Simulation summary

Compound & Symmetry & Theory & Result \\
\hline
SiTe2 (silicon ditelluride) & I-42d & the study of doping limits (r²SCAN+rVV10, against HSE06's band edges) & E_pin(p-type) − E_VBM -0.50 eV \\
Ge2 Li4 Mg1 Se7 & Cc & the study of doping limits (r²SCAN, against HSE06's band edges) & E_pin(p-type) − E_VBM 0.75 eV; n-type doping limit below the conduction band minimum 1.21 eV; lower of the two doping limits, each measured into the gap from its band edge 0.75 eV \\
Bi3 K4 Li8 Sb1 & Pm-3m & the study of doping limits (r²SCAN, against HSE06's band edges) & E_pin(p-type) − E_VBM -0.52 eV; n-type doping limit below the conduction band minimum 1.01 eV \\
Ge9 Sn1 & I-4m2 & the study of doping limits (r²SCAN+rVV10, against HSE06's band edges) & E_pin(p-type) − E_VBM -1.45 eV; n-type doping limit below the conduction band minimum -0.46 eV \\
Ba2 I1 P1 & R-3m & the study of doping limits (r²SCAN, against HSE06's band edges) & E_pin(p-type) − E_VBM 0.45 eV; n-type doping limit below the conduction band minimum -0.86 eV; higher of the two doping limits, each measured into the gap from its band edge 0.45 eV \\
Ba2 Hf1 O6 Ti1 & Fm-3m & the study of doping limits (r²SCAN, against HSE06's band edges) & E_pin(p-type) − E_VBM 0.86 eV; n-type doping limit below the conduction band minimum -0.56 eV \\
MgBeTe2 & I-42d & the study of doping limits (r²SCAN+rVV10, against HSE06's band edges) & E_pin(p-type) − E_VBM -0.31 eV; n-type doping limit below the conduction band minimum 0.56 eV \\
Cu2 Li1 S4 Sb1 & I-42m & the study of doping limits (r²SCAN, against HSE06's band edges) & E_pin(p-type) − E_VBM -0.49 eV; n-type doping limit below the conduction band minimum 0.18 eV \\
NbSbO4 & Pna21 & the study of doping limits (r²SCAN, against HSE06's band edges) & E_pin(p-type) − E_VBM 1.12 eV; n-type doping limit below the conduction band minimum 0.95 eV \\
As1 Cs1 Mg1 & P4/nmm & the study of doping limits (r²SCAN, against HSE06's band edges) & E_pin(p-type) − E_VBM -0.39 eV; n-type doping limit below the conduction band minimum -0.33 eV \\
Ba1 Se4 Ta2 & Pbcm & the study of doping limits (r²SCAN, against HSE06's band edges) & E_pin(p-type) − E_VBM -1.84 eV; n-type doping limit below the conduction band minimum 1.28 eV \\
In3AlO6 & R-3 & the study of doping limits (r²SCAN, against HSE06's band edges) & E_pin(p-type) − E_VBM 0.94 eV; n-type doping limit below the conduction band minimum -1.38 eV \\